Calculated properties

When a neutral Sb-on-Ge antisite in Zr5Ge2Sb in Fmmm (32-atom cell) is calculated with DFT-HSE06, the electronic density of states near the Fermi level (within about 0.4 eV) is 0.636 states/eV per atom.
We ran PET-OMAD-S (machine-learned potential) on a neutral Ta self-interstitial in TaYGe in No. 139 (relative to the pure elements, supercell of 30 atoms) and found that its formation energy is 4.72 eV.
We ran MACE-MPA-0 (machine-learned potential) on a neutral B interstitial in RuMoHf2 in No. 123 (relative to the pure elements, supercell of 32 atoms) and found that its formation energy is -0.15 eV.
When NbSn2 in Fddd is calculated with optB88-vdW, the electronic density of states near the Fermi level (within about 0.4 eV) is 0.547 states/eV per atom.
We ran DFT-r2SCAN on AuPtFe2 in No. 123 (remark: doubtful: it includes the strain energy of another functional's geometry) and found that its formation energy from the elements is -0.09 eV per atom.
We ran DFT-r2SCAN on Nb substituting for Hf in TiHf2CN2 in No. 164 (1 of 8 replaced) and found that its lattice parameter along the a axis is 3.165 Å, its lattice parameter c is 7.679 Å, its ⟨d_NN⟩ (dopant site, 6-fold coordination) is 2.256 Å and its relative change in mean atomic volume is -0.773 %.
When a neutral Zr vacancy (site 2 of 2) in AlZn2Pd3Zr3 in No. 38 (27 atoms/cell) is calculated with DFT-r2SCAN, the average outward displacement of the defect's nearest neighbors is -0.038 Å and the max. displacement of host atoms is 0.223 Å.
We ran DFT-HSE06 on Mn substituting for Ti in TiIrSi in P31m (1 in 9) and found that its energy of substitution is 1.50 eV.
When As substituting for S (site 2 of 2) in Cu2B2S3Se in C2 (1 in 12) is calculated with revPBE0 (remark: doubtful), the computed maximum gap around the Fermi energy is 1.604 eV.
When a neutral Al vacancy (next to 1 Al and 11 Ga) in Al3Ga8 in No. 12 (44-atom host supercell, Ga-rich regime) is calculated with PET-OMat-S (machine-learned potential), the formation energy is 0.17 eV.
We ran DFT-HSE06 on the ZnVSrF6 (11-20) surface in No. 149 (8.1 Å thin film) and found that its magnetization M is 0.33 μB per atom.
We ran HISS on the SnMg2SiAs4 (100) surface in No. 82 (9.0 Å thin film) and found that its computed bandgap energy is 1.71 eV.
We ran DFT-HSE06 on CsAuTe2Se in C2/c and found that its computed direct gap E_g,dir is 1.431 eV.
When the Zn2Pd8As (001) surface in No. 71 (13.2 Å thin film) is calculated with DFT-r2SCAN, the electronic density of states near the Fermi level (within about 0.2 eV) is 0.409 states/eV per atom.
When Pd substituting for Ti in Au4Ti in No. 12 (1 of 6 replaced) is calculated with MACE-MPA-0 (machine-learned potential), the energy of substitution is 1.13 eV.
We ran MS-B86bl on the Al2AgMn (110) surface in No. 123 (5.9 Å thin film) and found that its largest local spin magnetic moment μ_spin is 3.526 μB.
We ran DFT-HSE06 on the CoRh (10-10) surface in No. 164 (11.3 Å thin film) and found that its magnetization M is 1.46 μB per atom.
When As substituting for Po in CdBa2PoO6 in No. 225 (1 of 4 replaced) is calculated with r2SCAN+rVV10, the net μ_spin per cell is 1 μB and the largest local spin magnetic moment μ_spin is 0.154 μB.
When the (100) surface of BPSe4 in I-4 (11.2 Å film) is calculated with DFT-HSE06, the computed bandgap energy is 2.12 eV.
We ran vdW-DF2 on the (010) surface of Pb3Zn2S5 in C2/m (6.1 Å film) and found that its electron affinity is 4.63 eV.
We ran r2SCAN+D3(BJ) on P substituting for Se (site 1 of 3) in ZrHfSe3Te in No. 164 (1 of 18 replaced) and found that its electronic density of states near the Fermi level (within about 0.4 eV) is 0.177 states/eV per atom.
We ran optB88-vdW on Sr substituting for La in PdIrLaAs2 in No. 129 (1 of 8 replaced) (remark: doubtful: it includes the strain energy of another functional's geometry) and found that its energy of substitution is 0.97 eV.
We ran PET-MAD-S 1.6 (machine-learned potential) on S substituting for Te (next to 4 Ba and 2 La) in LaBaTe2 in No. 123 (1 of 16 replaced) and found that its energy of substitution is -0.69 eV.
When N substituting for C in GeSiCSn in No. 24 (1 of 8 replaced) is calculated with DFT-HSE06, the energy of substitution is -0.31 eV.